When an O atom (neighbours Ga at 1.88 Å (which has 3 O), Zn at 2.00 Å (4 O), Zn at 2.07 Å (4 O), In at 2.29 Å (6 O); 2.72 Å from the defect) at an O vacancy (charge +1; the missing O was bonded to 1 In, 1 Ga and 2 Zn; nearest metals Ga at 1.9 Å, Zn at 2.3 Å, In at 2.4 Å, Zn at 2.4 Å and In at 3.6 Å) in amorphous InGaZnO₄ is calculated with DFT-r2SCAN (remark: not checked against measurements; a learned potential made the glass; it may ionize in a larger cell; this form is never the stable one in HSE06), the isotropic ¹⁷O hyperfine coupling is -95.0 MHz, the principal ¹⁷O hyperfine value (smallest in size) is -83.0 MHz, the principal ¹⁷O hyperfine value (middle in size) is -84.0 MHz and the principal ¹⁷O hyperfine value (largest in size) is -118 MHz.